Calculated properties

SiS2 (R-3m) by vdW-DF-cx -> magnetic moment per atom 0.00 Bohr magnetons per atom
Ca6GaGeN2 (Fm-3m) by PBEsol -> K0 57 GPa